Computed values

## Ca2Pt3Sb (R-3m)
MACE-MPA-0 (machine-learned potential) results
K_0: 100 GPa